Calculated properties

crystal  case  method  remark  result
gaseous WO2Et2  name: diethyldioxotungsten  G0W0@ωB97X-D3(BJ)//ωB97X-D3(BJ)  not checked against measurements  vertical ionization energy from occupied level 13 (counted from the HOMO, degenerate levels as one) 16.2 eV; vertical ionization energy from occupied level 14 (counted from the HOMO, degenerate levels as one) 20.7 eV; vertical ionization energy from occupied level 15 (counted from the HOMO, degenerate levels as one) 24.5 eV; vertical ionization energy from occupied level 16 (counted from the HOMO, degenerate levels as one) 27.7 eV
Sb substituting for Ta in amorphous Ta50N32O18  unweighted average over sites  PBEsol on r2SCAN geometries  not checked against measurements; a learned potential made the glass; other atoms move most in some hops; some hops differ from the host atom's; only 2 sites gave a value; sites were chosen for an easy hop of the host's atom  excess activation energy of vacancy-mediated hopping over Ta's own (hop barrier difference less vacancy binding) -0.58 eV